SnAt₂ (R3̄m)
functional: DD-r2SCANH
calculated electronic band gap: 1.8 eV

Sr₂GeO₂Te₂ (C2/m), pressure: 3 GPa
functional: DFT-PBEsol
harmonic average of the effective mass of holes over crystal directions: 0.325 m_e